Simulation summary

Q: What does r2SCAN give for Zn2Ni2Mg (space group P4/mbm)?
A: The imaginary part of the interband dielectric function at 0.5 eV is 46, the imaginary part of the interband dielectric function at 0.75 eV is 38, the imaginary part of the interband dielectric function at 1 eV is 32, the imaginary part of the interband dielectric function at 1.25 eV is 30, the imaginary part of the interband dielectric function at 1.5 eV is 21 and the imaginary part of the interband dielectric function at 2 eV is 15.